Computed values

At the r2SCAN-L level, Ca2SiTe4 [Imma] (Imma order with 46% unlike pairs) (remark: doubtful: it includes the strain energy of another functional's geometry) shows a total energy with respect to the Cmmm-ordered phase of 164.0 meV per atom.

According to GGA-PBEsol, Y4AsP2Sb [Imma] (ordered, space group Imma, 62% unlike pairs) has a total energy with respect to the Cmmm-ordered phase of 19.10 meV per atom.

At the HSE12s level, Ba3CaTe2Se2 [Pm] (remark: doubtful: it includes the strain energy of another functional's geometry) shows a total energy with respect to the Cmmm-ordered phase of -38.52 meV per atom.

At the MACE-MPA-0 (machine-learned potential) level, NiNb2O6 [P4_2/mnm] shows a total energy with respect to the Cmmm-ordered phase of -23.89 meV per atom.

At the r²SCAN level, Li2MgI4 [P-1] shows a total energy with respect to the Cmmm-ordered phase of 28.85 meV per atom.

According to PET-MAD-S 1.6 (machine-learned potential), WAlO4 [Immm] has a total energy with respect to the Cmmm-ordered phase of 100.9 meV per atom.

At the r²SCAN level, Ca2CoCuO4 [Immm] (ordered, space group Immm, 100% unlike pairs) (remark: doubtful) shows a total energy with respect to the Cmmm-ordered phase of 38.37 meV per atom.

At the AM05 level, Rh6SnPb [Cm] (remark: doubtful: it includes the strain energy of another functional's geometry) shows a total energy with respect to the Cmmm-ordered phase of -2.164 meV per atom.

At the r²SCAN level, WTeO6 [P2/m] shows a total energy with respect to the Cmmm-ordered phase of 8.351 meV per atom.

According to MACE-MPA-0 (machine-learned potential), Mn2IrO4 [Imma] (ordered, space group Imma, 46% unlike pairs) (remark: not the ground state) has a total energy with respect to the Cmmm-ordered phase of 156.4 meV per atom.

At the HSE level, Zr4C2NO [P-1] (remark: doubtful: it includes the strain energy of another functional's geometry) shows a total energy with respect to the Cmmm-ordered phase of -11.11 meV per atom.

At the B1WC level, Na2PbI4 [Imma] (ordered, space group Imma, 46% unlike pairs) (remark: doubtful: it includes the strain energy of another functional's geometry) shows a total energy with respect to the Cmmm-ordered phase of 41.01 meV per atom.